DFT results

Task: estimate the r2SCAN+rVV10 with independent particles and G0W0's gap, at 205 nm result for BaMgAs$_2$O$_7$ (space group P2$_1$/c, #14) (gap: G0W0, wavelength: 205, thickness: 500).
Answer: refractive index at 205 nm (for photon energies below the direct gap) 1.80 and birefringence Δn at 205 nm for a photon energy below the direct gap 0.011